According to MACE-MPA-0 (machine-learned potential), ZnTa2N4 (space group Fd-3m) has an average volume per atom of 12.0 Å³ per atom. At the PET-MAD-S 1.6+D3(BJ) (machine-learned potential) level, YNbIr$_2$Sb$_2$ (space group #31) shows an average volume per atom of 21.4 Å³ per atom.